DFT results

NbWSe$_{4}$ (P$\bar{3}$m1), Cl incorporated on the Se sublattice (site 4 of 4), 1/24 substitution by PBE+D3(BJ) => lattice parameter a 3.338 Å, lattice parameter c 25.32 Å, average distance from the dopant site to its 3 nearest neighbors 2.515 Å, relative change in mean atomic volume -0.433 %
Hf$_{2}$S$_{3}$Se (P3m1), As incorporated on the S sublattice (site 3 of 3), 1/12 substitution by r²SCAN+D3(BJ) => lattice parameter a 3.665 Å, lattice parameter c 11.85 Å, average distance from the dopant site to its 3 nearest neighbors 2.632 Å, relative change in mean atomic volume -0.457 %